DFT (r2SCAN) predicts that SmTiGe [I4/mmm] has a density of 6.80 g/cm³ and a total DOS at the Fermi energy of 0.41 per eV per atom. DFT (LDA) predicts that Mo$_2$GaC MAX phase [P6$_3$/mmc] has a density of 8.90 g/cm³, a ΔE vs. competing phases of 26 meV atom⁻¹ and a total DOS at the Fermi energy of 0.55 per eV per atom. In experiments on Mo2GaC (P63/mmc), the density is 8.79 g/cm³ (theoretical density from lattice parameters). DFT (r2SCAN) gives GeSi$_{23}$O$_{48}$ [Cmmm] (nonmagnetic calculation) a density of 4.36 g/cm³ and a cohesive energy of 6.24 eV atom⁻¹. DFT (r2SCAN) gives L12 CoNi3 [Pm-3m] a density of 9.16 g/cm³, a ΔE vs. competing phases of 29 meV atom⁻¹, a cohesive energy of 4.66 eV atom⁻¹ and a total DOS at the Fermi energy of 1.27 per eV per atom. DFT (r2SCAN) predicts that LiYSiO$_4$ [Pnma] has a density of 3.73 g/cm³, a ΔE vs. competing phases of 14 meV atom⁻¹ and a cohesive energy of 6.34 eV atom⁻¹. DFT (r2SCAN) predicts that La3Ge2Si2 [C2/m] has a density of 5.85 g/cm³, a ΔE vs. competing phases of -13 meV atom⁻¹, a cohesive energy of 4.99 eV atom⁻¹ and a total DOS at the Fermi energy of 0.35 per eV per atom. DFT (r2SCAN) predicts that SrRh$_2$O$_4$ [Fd$\bar{3}$m] has a density of 6.43 g/cm³ and a cohesive energy of 4.97 eV atom⁻¹. r2SCAN+rVV10 gives Rb$_2$Pt(CN)$_4$ (rubidium tetracyanoplatinate(II)) [P2$_1$/c] a density of 3.58 g/cm³, a ΔE vs. competing phases of 31 meV atom⁻¹ and a cohesive energy of 5.50 eV atom⁻¹. DFT (r2SCAN) gives Ba2ZnAs2 [Ibam] a density of 5.29 g/cm³, a ΔE vs. competing phases of -65 meV atom⁻¹ and a cohesive energy of 3.42 eV atom⁻¹. DFT (r2SCAN) predicts that FeTh5Se4 [C2/m] has a density of 9.66 g/cm³, a ΔE vs. competing phases of 7 meV atom⁻¹, a cohesive energy of 5.84 eV atom⁻¹ and a total DOS at the Fermi energy of 0.73 per eV per atom. DFT (r2SCAN) predicts that Li3CaMnN3 [R-3] has a density of 3.04 g/cm³, a ΔE vs. competing phases of -25 meV atom⁻¹ and a cohesive energy of 3.86 eV atom⁻¹. rev-vdW-DF2 gives SrSn2Br6 [C2/m] a density of 4.59 g/cm³ and a ΔE vs. competing phases of 21 meV atom⁻¹. DFT (r2SCAN) predicts that CePd2Ga3 [P6/mmm] has a density of 8.67 g/cm³, a ΔE vs. competing phases of 13 meV atom⁻¹ and a total DOS at the Fermi energy of 0.53 per eV per atom. r2SCAN+rVV10 predicts that Li$_2$CaTiO$_4$ [I$\bar{4}$2m] has a density of 3.14 g/cm³, a ΔE vs. competing phases of 35 meV atom⁻¹ and a cohesive energy of 5.69 eV atom⁻¹. DFT (r2SCAN) predicts that TaBe$_3$ [R$\bar{3}$m] (nonmagnetic calculation) has a density of 8.32 g/cm³, a cohesive energy of 5.10 eV atom⁻¹ and a total DOS at the Fermi energy of 0.251 per eV per atom. As measured, TaBe3 (R-3m) has a density of 8.345 g/cm³ (X-ray density). DFT (r2SCAN) predicts that Zr$_3$Hg [Pm$\bar{3}$n] has a density of 9.04 g/cm³, a ΔE vs. competing phases of -70 meV atom⁻¹, a cohesive energy of 4.60 eV atom⁻¹ and a total DOS at the Fermi energy of 0.73 per eV per atom. DFT (r2SCAN) gives MgBe$_3$Si$_4$N$_8$ [P1] (nonmagnetic calculation) a density of 3.22 g/cm³ and a cohesive energy of 5.73 eV atom⁻¹. DFT (r2SCAN) predicts that MnCoSn$_4$ [I422] has a density of 8.36 g/cm³, a ΔE vs. competing phases of 127 meV atom⁻¹, a cohesive energy of 3.41 eV atom⁻¹ and a total DOS at the Fermi energy of 0.27 per eV per atom. DFT (r2SCAN) gives GeSb$_4$Se$_4$ [P$\bar{3}$m1] a density of 5.62 g/cm³, a ΔE vs. competing phases of 46 meV atom⁻¹, a cohesive energy of 2.86 eV atom⁻¹ and a total DOS at the Fermi energy of 0.01 per eV per atom. DFT (r2SCAN) predicts that Zr$_2$TiN$_3$ [Immm] has a density of 6.68 g/cm³, a ΔE vs. competing phases of 64 meV atom⁻¹, a cohesive energy of 6.95 eV atom⁻¹ and a total DOS at the Fermi energy of 0.38 per eV per atom. r2SCAN+rVV10 predicts that La$_3$Zn$_3$Ga$_2$ [Cmcm] has a density of 6.70 g/cm³, a ΔE vs. competing phases of 25 meV atom⁻¹, a cohesive energy of 3.50 eV atom⁻¹ and a total DOS at the Fermi energy of 0.59 per eV per atom. DFT (r2SCAN) predicts that Y$_3$Zr$_2$N$_4$ [P$\bar{3}$m1] (nonmagnetic calculation) has a density of 6.12 g/cm³, a cohesive energy of 6.48 eV atom⁻¹ and a total DOS at the Fermi energy of 0.475 per eV per atom. BEEF-vdW gives CuAl2-type iron distannide a density of 8.27 g/cm³, a ΔE vs. competing phases of 52 meV atom⁻¹ and a total DOS at the Fermi energy of 0.26 per eV per atom. r2SCAN+D4 predicts that 1T-TaTe2 [P-3m1] (no spin) has a density of 8.70 g/cm³ and a total DOS at the Fermi energy of 0.60 per eV per atom. When TaTe2 (phase not stated) is measured, the density is 9.4 g/cm³ (monoclinic). DFT (r2SCAN) gives InSbSe [Pnma] a density of 5.65 g/cm³, a ΔE vs. competing phases of -18 meV atom⁻¹ and a cohesive energy of 2.96 eV atom⁻¹. DFT (r2SCAN) gives NiAs-type PtBi [P63/mmc] a density of 14.57 g/cm³, a ΔE vs. competing phases of -55 meV atom⁻¹, a cohesive energy of 4.24 eV atom⁻¹ and a total DOS at the Fermi energy of 0.44 per eV per atom. r2SCAN+rVV10 gives BiIn$_3$Te$_3$ [Cm] a density of 5.99 g/cm³, a ΔE vs. competing phases of 89 meV atom⁻¹ and a cohesive energy of 2.86 eV atom⁻¹. r2SCAN+U gives Li$_3$Ti$_2$V$_3$O$_{10}$ [P$\bar{1}$] a density of 3.91 g/cm³ and a ΔE vs. competing phases of 45 meV atom⁻¹. r2SCAN+U predicts that Ba7W16SbO48 [P1] has a density of 7.06 g/cm³ and a ΔE vs. competing phases of 102 meV atom⁻¹. r2SCAN+rVV10 gives Cs$_2$BaP$_2$O$_6$ [R$\bar{3}$m] a density of 4.49 g/cm³, a ΔE vs. competing phases of 9 meV atom⁻¹ and a cohesive energy of 5.21 eV atom⁻¹. r2SCAN+rVV10 gives LiPt$_2$Sn$_4$ [R$\bar{3}$m] (nonmagnetic calculation) a density of 10.21 g/cm³, a cohesive energy of 4.36 eV atom⁻¹ and a total DOS at the Fermi energy of 0.358 per eV per atom. r2SCAN+rVV10 predicts that Er$_2$SnI$_2$ [R$\bar{3}$m] has a density of 6.88 g/cm³ and a ΔE vs. competing phases of -3 meV atom⁻¹.